TiAg2Al3 in No. 6
functional: optPBE-vdW
calculated energy band gap: 0.0 eV

Ba2SrZn2 in P-3m1
functional: vdW-DF3-opt2
calculated energy band gap: 0.0 eV

chalcopyrite AgAlSe2
functional: GW (G₀W₀@HSE06)
calculated energy band gap: 2.8 eV
measured: band gap = 2.55 eV (chalcopyrite)

Tl2HSeBr in No. 11
functional: r2SCAN meta-GGA
calculated energy band gap: 2.0 eV

wurtzite GaAs in No. 186
functional: GW (G₀W₀@HSE06)
calculated energy band gap: 1.6 eV
measured: GaAs (phase not stated): band gap = 1.4 eV (direct, absorption edge)

TiO2-B, +1.5% uniaxial strain along [001], other dimensions held
functional: r2SCAN meta-GGA
calculated energy band gap: 3.2 eV
measured: TiO2 (TiO2 (B), C2/m): band gap = 3.0 eV (n-type)

SrZnPtO4 in No. 10
functional: DD-RSH-CAM
calculated energy band gap: 4.8 eV

TiCrSi3C5 in No. 156
functional: HSE06 hybrid DFT
calculated energy band gap: 0.9 eV

ZrTiCSe in P-6m2
functional: DFT-LDA
calculated energy band gap: 0.0 eV

HfTiRh2As2 in No. 115
functional: DD-PBE0
calculated energy band gap: 1.2 eV

rhombohedral Bi2Te3 in No. 166, at 1.5 GPa
functional: HSE06+D3(BJ)
calculated energy band gap: 0.7 eV
measured: Bi2Te3 (tetradymite-type, R-3m) at ambient pressure: band gap = 0.13 eV (300 K)

SrPb3S4 in No. 166, -0.5% uniaxial strain along [1-100]
functional: HSE06 hybrid DFT
calculated energy band gap: 1.5 eV

AgCuV2O4 in No. 187
functional: AM05+SOC
calculated energy band gap: 0.0 eV

Pb2SnSe2Te in No. 164, +4.5% biaxial strain in the (10-10) plane, other dimensions held
functional: TM
calculated energy band gap: 0.2 eV

GaAlB2P4 in No. 6, -2.4% biaxial strain in the (100) plane, other dimensions held
functional: HSE06 hybrid DFT
calculated energy band gap: 0.9 eV

YHI2 in No. 194
functional: r2SCAN+D3(BJ)
calculated energy band gap: 3.2 eV

ZnCdGa4O8 in No. 12
functional: GW (G₀W₀@PBEsol)
calculated energy band gap: 2.6 eV

RbCsPtF6 in No. 149
functional: r2SCAN meta-GGA
calculated energy band gap: 3.2 eV

CaMg2NBi in P4/mmm
functional: r2SCAN+D3(BJ)
remark: doubtful: the gap is so narrow that the bands may be crossed or inverted
calculated energy band gap: 0.1 eV

AlSi3C3N in Pm, on the lattice of GaSi3C3N
functional: mBJ
calculated energy band gap: 3.5 eV

MgAuO2 in No. 12
functional: HSE06 hybrid DFT
calculated energy band gap: 1.6 eV

HfAuCuIn in No. 216
functional: TPSS
calculated energy band gap: 0.0 eV

rutile GeO2, +2% uniaxial strain along [110], other dimensions held
functional: B3LYP
calculated energy band gap: 3.7 eV
measured: unstrained GeO2 (rutile, P42/mnm): band gap = 4.68 eV

Sc2Ru2Al in No. 71
functional: OFR2
calculated energy band gap: 0.0 eV

TiTa5C6 in P-3m1
functional: WC
calculated energy band gap: 0.0 eV

3R-InSe, -1% uniaxial strain along [1-100]
functional: evGW@r2SCAN
calculated energy band gap: 1.6 eV
measured: unstrained InSe (rhombohedral, R3m): band gap = 1.32 eV (indirect)

Zn5S4Te in I-4m2
functional: HSE06 hybrid DFT
calculated energy band gap: 2.0 eV

MgZnS2 in No. 122, +1% uniaxial strain along [110]
functional: mBJ
calculated energy band gap: 4.3 eV

RbPtO6I in No. 149
functional: DD-RSH-CAM
calculated energy band gap: 5.9 eV

CsAuF6 in No. 166, -0.5% biaxial strain in the (0001) plane
functional: HSE06 hybrid DFT
calculated energy band gap: 4.7 eV

LaInAlGe2 in P3m1, on the lattice of SrInAlGe2
functional: HSE12s+SOC
calculated energy band gap: 0.0 eV

Ti6NbMoGe4 in No. 12
functional: r2SCAN meta-GGA
calculated energy band gap: 0.0 eV